First-principles data

Calculations on platinum impurity atoms dissolved in RuAl [Pm-3m] (rich limits set by the pure elements or spontaneous vacancies, ignoring other compounds) with PBEsol on r2SCAN geometries (remark: the same calculation in r2SCAN missed its lab check; this route is in doubt) yield an equilibrium activation energy of diffusion by Al vacancies, from its most stable site (Ru-rich) of 7.55 eV and an equilibrium activation energy of diffusion by Al vacancies, from its most stable site (Al-rich) of 11.30 eV.
Calculations on ruthenium impurity atoms dissolved in CuAl2 [I4/mcm] (rich limits set by the pure elements or spontaneous vacancies, ignoring other compounds) with RPBE on r2SCAN geometries (remark: the same calculation in r2SCAN missed its lab check; this route is in doubt) yield an equilibrium activation energy of diffusion by Al vacancies, from its most stable site (Cu-rich) of 2.58 eV and an equilibrium activation energy of diffusion by Al vacancies, from its most stable site (Al-rich) of 3.48 eV.
Calculations on tungsten impurity atoms dissolved in Al3Sc [Pm-3m] (rich limits set by the pure elements or spontaneous vacancies, ignoring other compounds) with PBEsol on r2SCAN geometries (remark: the same calculation in r2SCAN missed its lab check) yield an equilibrium activation energy of diffusion by Al vacancies, from its most stable site (Al-rich) of 4.57 eV and an equilibrium activation energy of diffusion by Al vacancies, from its most stable site (Sc-rich) of 3.00 eV.
Calculations on copper impurity atoms dissolved in NiAl [Pm-3m] (rich limits set by the pure elements or spontaneous vacancies, ignoring other compounds) with r2SCAN (remark: this method missed its lab check) yield an equilibrium activation energy of diffusion by Al vacancies, from its most stable site (Ni-rich) of 3.30 eV and an equilibrium activation energy of diffusion by Al vacancies, from its most stable site (Al-rich) of 5.59 eV.
Calculations on indium impurity atoms dissolved in TiAl3 [I4/mmm] (rich limits set by the pure elements or spontaneous vacancies, ignoring other compounds) with r2SCAN (remark: this method missed its lab check; this route is in doubt) yield an equilibrium activation energy of diffusion by Al vacancies, from its most stable site (Ti-rich) of 2.75 eV and an equilibrium activation energy of diffusion by Al vacancies, from its most stable site (Al-rich) of 3.33 eV.